Calculations on a neutral P vacancy (site 1 of 2) in Ga3P2As in P63mc (36-atom cell) with PBEsol (remark: doubtful) yield a net spin magnetisation per cell of 0.250 Bohr magnetons and a maximum spin magnetic moment on a single atom of 0.022 Bohr magnetons.

With LDA, we obtain for a neutral La vacancy in BaMgLa2O5 in Immm (45-atom cell) a net spin magnetisation per cell of 3 Bohr magnetons and a maximum spin magnetic moment on a single atom of 0.419 Bohr magnetons.

Calculations on a neutral native copper interstitial (Cuᵢ) in Na₅CuO₂Te in P4/mmm (supercell of 36 atoms) with r2SCAN yield a net spin magnetisation per cell of 1 Bohr magnetons and a maximum spin magnetic moment on a single atom of 0.317 Bohr magnetons.

Calculations on a neutral H interstitial in RbAuS2O8 in P-1 (36-atom cell) with LDA yield a net spin magnetisation per cell of 1 Bohr magnetons and a maximum spin magnetic moment on a single atom of 0.482 Bohr magnetons.

With PBEsol, we obtain for calcium replacing potassium (CaK) in beta1-K₂UF₆ (25% Ca doping) a net spin magnetisation per cell of 5 Bohr magnetons and a maximum spin magnetic moment on a single atom of 2.110 Bohr magnetons.

With LDA, we obtain for bismuth replacing sulfur (BiS) (next to 4 Cd) in ordered Cd₀.₅Hg₀.₅S in P3m1 (substitution level 1/16) (remark: doubtful: the moment doesn't fit the electron count, so bands are partly filled on this k-mesh) a net spin magnetisation per cell of 0.667 Bohr magnetons and a maximum spin magnetic moment on a single atom of 0.333 Bohr magnetons.

With PBEsol, we obtain for niobium replacing tungsten (NbW) in Na₂WO₄ in I4₁/amd (substitution level 1/4) a net spin magnetisation per cell of 1 Bohr magnetons and a maximum spin magnetic moment on a single atom of 0.180 Bohr magnetons.

With PBEsol, we obtain for a neutral Sn vacancy in Ba3MnSn2O9 in P-3m1 (30-atom cell) (remark: doubtful: the moment doesn't fit the electron count, so bands are partly filled on this k-mesh) a net spin magnetisation per cell of 4.62 Bohr magnetons and a maximum spin magnetic moment on a single atom of 2.248 Bohr magnetons.

Calculations on tellurium replacing phosphorus (TeP) in Cs₂PSe₅ in P1̄ (substitution level 1/4) with r2SCAN yield a net spin magnetisation per cell of 1 Bohr magnetons and a maximum spin magnetic moment on a single atom of 0.237 Bohr magnetons.

With r2SCAN+D3(BJ)-ATM, we obtain for phosphorus replacing oxygen (PO) (4-fold site) in fergusonite LuNbO₄ in C2/c (3.12% P doping) a net spin magnetisation per cell of 1 Bohr magnetons and a maximum spin magnetic moment on a single atom of 0.408 Bohr magnetons.

Calculations on arsenic replacing oxygen (AsO) (site 1 of 3) in θ-Al₂O₃ (substitution level 1/36) with PBEsol yield a net spin magnetisation per cell of 1 Bohr magnetons and a maximum spin magnetic moment on a single atom of 0.312 Bohr magnetons.

Calculations on palladium replacing silicon (PdSi) in orthorhombic BeSiN₂ in Pna2₁ (substitution level 1/16) with PBEsol (remark: doubtful: the cell isn't fully relaxed) yield a net spin magnetisation per cell of 2 Bohr magnetons and a maximum spin magnetic moment on a single atom of 0.606 Bohr magnetons.

Calculations on rhodium replacing sulfur (RhS) (site 2 of 3) in TiS₃ in P2₁/m (substitution level 1/24) with mBEEF yield a net spin magnetisation per cell of 1 Bohr magnetons and a maximum spin magnetic moment on a single atom of 0.746 Bohr magnetons.

With r2SCAN, we obtain for palladium replacing aluminum (PdAl) in YAlO₃ in Pnma (substitution level 1/8) a net spin magnetisation per cell of 1 Bohr magnetons and a maximum spin magnetic moment on a single atom of 0.606 Bohr magnetons.

With HSE06, we obtain for germanium replacing aluminum (GeAl) (site 1 of 2) in Ga₃Al₂BAs₆ in P3m1 (substitution level 1/6) (remark: doubtful) a net spin magnetisation per cell of 0.500 Bohr magnetons and a maximum spin magnetic moment on a single atom of 0.065 Bohr magnetons.

With r2SCAN+D3(BJ), we obtain for Bi substituting for Se (site 1 of 2) in BeZnSe2 in Pna21 (1 in 16) a net spin magnetisation per cell of 1 Bohr magnetons and a maximum spin magnetic moment on a single atom of 0.184 Bohr magnetons.

Calculations on a neutral Nb-on-Bi antisite in BiNbO4 in I41/a (24-atom cell) with PBEsol yield a net spin magnetisation per cell of 1.987 Bohr magnetons and a maximum spin magnetic moment on a single atom of 0.841 Bohr magnetons.

With TASK, we obtain for ruthenium replacing copper (RuCu) in CuBS₂ in I4̄2d (substitution level 1/10) a net spin magnetisation per cell of 1.019 Bohr magnetons and a maximum spin magnetic moment on a single atom of 0.725 Bohr magnetons.

With r2SCAN, we obtain for a neutral hydrogen interstitial defect (Hᵢ) in Tl₂PbZrS₄ in C2/c (supercell of 32 atoms) (remark: doubtful) a net spin magnetisation per cell of 0.334 Bohr magnetons and a maximum spin magnetic moment on a single atom of 0.099 Bohr magnetons.

With r2SCAN, we obtain for Se substituting for O in Ba2LaRuO6 in R-3 (1 in 18) (remark: not the ground state) a net spin magnetisation per cell of 9 Bohr magnetons and a maximum spin magnetic moment on a single atom of 1.802 Bohr magnetons.

With MS0, we obtain for a neutral missing zinc atom (VZn) (site 4 of 4) in ordered Mg₀.₁₂₅Zn₀.₈₇₅O in C2 (supercell of 32 atoms) a net spin magnetisation per cell of 2 Bohr magnetons and a maximum spin magnetic moment on a single atom of 0.364 Bohr magnetons.

Calculations on a neutral missing oxygen atom (VO) in Sr₅Cu₂O₈ in I4/mmm (supercell of 45 atoms) with r2SCAN+D3(BJ)-ATM (remark: doubtful: the moment doesn't fit the electron count, so bands are partly filled on this k-mesh) yield a net spin magnetisation per cell of 1.778 Bohr magnetons and a maximum spin magnetic moment on a single atom of 0.478 Bohr magnetons.

With r2SCAN, we obtain for Cr substituting for Nb in NbAs2 in C2/m (6.25% Cr) a net spin magnetisation per cell of 1.01 Bohr magnetons and a maximum spin magnetic moment on a single atom of 2.362 Bohr magnetons.

Calculations on titanium replacing lanthanum (TiLa) in LiLa₂FeO₆ in R3̄ (substitution level 1/8) with r2SCAN (remark: not the ground state) yield a net spin magnetisation per cell of 11 Bohr magnetons and a maximum spin magnetic moment on a single atom of 2.377 Bohr magnetons.

With r2SCAN, we obtain for barium replacing lutetium (BaLu) in LiLuC₂O₆ in R3̄ (substitution level 1/4) a net spin magnetisation per cell of 1 Bohr magnetons and a maximum spin magnetic moment on a single atom of 0.043 Bohr magnetons.

Calculations on bismuth replacing selenium (BiSe) in MgCd₂S₂Se in Imm2 (substitution level 1/5) with PBEsol yield a net spin magnetisation per cell of 1 Bohr magnetons and a maximum spin magnetic moment on a single atom of 0.256 Bohr magnetons.

Calculations on a neutral missing gold atom (VAu) in Sr₄AuN₂I in R3̄m (supercell of 32 atoms) with PBEsol (remark: doubtful: the moment doesn't fit the electron count, so bands are partly filled on this k-mesh) yield a net spin magnetisation per cell of 0.859 Bohr magnetons and a maximum spin magnetic moment on a single atom of 0.035 Bohr magnetons.

With PBEsol, we obtain for germanium replacing aluminum (GeAl) (site 4 of 6) in RhCo₂Ni₃Al₆ in P4mm (substitution level 1/24) (remark: doubtful) a net spin magnetisation per cell of 0.958 Bohr magnetons.

With HSE06, we obtain for a neutral oxygen interstitial defect (Oᵢ) in stannite-type Cu₂MnGeSe₄ (supercell of 32 atoms) a net spin magnetisation per cell of 20 Bohr magnetons and a maximum spin magnetic moment on a single atom of 4.516 Bohr magnetons.

Calculations on arsenic replacing germanium (AsGe) in Mn₃Cu₄Ge₂ in P6̄2m (substitution level 1/6) with HSE06 (remark: doubtful) yield a net spin magnetisation per cell of 33.78 Bohr magnetons.

With TASK, we obtain for chlorine replacing oxygen (ClO) in RbAgO₂ in Cmcm (substitution level 1/16) a net spin magnetisation per cell of 1 Bohr magnetons and a maximum spin magnetic moment on a single atom of 0.351 Bohr magnetons.

Calculations on rhodium replacing tin (RhSn) in pyrite-type SnO₂ (substitution level 1/16) with r2SCAN yield a net spin magnetisation per cell of 1 Bohr magnetons and a maximum spin magnetic moment on a single atom of 0.527 Bohr magnetons.